We ran DFT (LDA) on Ge$_{2}$Ni$_{11}$Se$_{4}$ in P4mm, no. 99 (-1.2% isotropic strain within the (001) plane) and found that its near-Fermi-level density of states (DOS, window half-width ≈ 0.4 eV) is 0.689 states/eV per atom.
We ran optB88-vdW on Al2B4N5As in P3m1 (on the lattice of Al2B4N5P) (remark: doubtful: the k-mesh, or the interpolation on it, may be too coarse) and found that its near-Fermi-level density of states (DOS, window half-width ≈ 0.4 eV) is 0.163 states/eV per atom.